Calculations on an m-ZrO$_2$ (001) slab in vacuum (P21/c, 6 cation layers) (1 La_Zr and 1 H_i in a bare 2×1 cell of 54 Å², dopants in the first cation layer) with r2SCAN+rVV10 (remark: not checked against measurements) yield a mean doping-induced bond-vector change in cation layer 1 from the dopant-side face of 0.50 angstrom, a mean doping-induced bond-vector change in cation layer 2 from the dopant-side face of 0.30 angstrom, a mean doping-induced bond-vector change in cation layer 3 from the dopant-side face of 0.13 angstrom, a mean doping-induced bond-vector change in cation layer 4 from the dopant-side face of 0.07 angstrom, a mean doping-induced bond-vector change in cation layer 5 from the dopant-side face of 0.05 angstrom and a mean doping-induced bond-vector change in cation layer 6 from the dopant-side face of 0.04 angstrom.